- Y2RhIrB2N2 in P-4m2: r2SCAN calculated band-gap energy 0.00 eV
- monoclinic RaPtH3 in C2/c: HSE06 calculated band-gap energy 0.00 eV
- tetragonal Na2SrLaF8 in I-4m2: r2SCAN calculated band-gap energy 0.00 eV
- triclinic potassium fluorotrioxochromate(VI) (KCrO3F) in P1: HSE06 calculated band-gap energy 4.29 eV